DFT results

La3Y3InGa2Ge3 in #5 ((001) biaxial strain, ε = -1.5%) was studied in HISS, where its computed band gap equals 0.0 eV.

FrBiBr6 in #148 (biaxially strained by +2.25% in the (11-20) plane, cell otherwise fixed) was studied in r2SCAN+rVV10, where its energy relative to the unstrained cell equals 3.463 meV/atom and its mean in-plane stress, positive in tension equals 0.649 GPa.

Ag3Zn in I4/mmm was studied in vdW-DF3-opt2, where its density of states within about 0.2 eV of the Fermi level equals 0.275 states/eV per atom and its mean Fermi velocity equals 13.24 10⁵ m/s.

Ga2Al4P3Sb3 in #115 was studied in SOGGA, where its electron effective mass equals 0.13 electron masses.

TiCr5 in #12 ((010) biaxial strain, ε = -1.6%) was studied in r2SCAN meta-GGA, where its lowest optical phonon at the zone centre (negative if imaginary) equals 221.6 cm⁻¹.

Within DFT (PBEsol), Si6GeC5 in #157 is found to have a lowest optical phonon at the zone centre (negative if imaginary) of 176.6 cm⁻¹.

Ca3Be2Cu2As4 in #164 was studied in DFT (PBEsol), where its volume equals 19 Å³ per atom.

Sr2CuInO3Te in #129 was studied in evGW0@r2SCAN, where its computed band gap equals 1.1 eV.

Sn3PbS2Se2 in #12 was studied in r2SCAN meta-GGA, where its energy of mixing from Pb2SSe and Sn2SSe in the C2/m structure equals 2.200 meV/atom.

NbTa3CN3 in P3m1 was studied in PET-OMat-S (machine-learned potential) (remark: without LO-TO splitting), where its highest zone-center phonon equals 671 cm⁻¹.

MoWAl in #42 was studied in MACE-MPA-0 (machine-learned potential), where its bulk modulus equals 211 GPa.

hcp Ir in P63/mmc was studied in DFT (PBEsol), where its elastic Debye temperature equals 367.2 K. As measured, Ir (fcc, Fm-3m) has a Debye temperature of 430 K.

Within DD-RSH-CAM, NbS2F2 in #2 (4 GPa) is found to have a computed band gap of 3.3 eV.

Cd2SeTe in I-42d was studied in HSE06 hybrid DFT, where its computed smallest direct gap equals 1.405 eV.

Within r2SCAN meta-GGA, NaMgIrH6 in #216 is found to have a hole mass (harmonic mean over directions) of 1.189 m_e.

Sr6SiGeO2 in #44 (1.5 GPa) was studied in revPBE0, where its computed band gap equals 1.2 eV.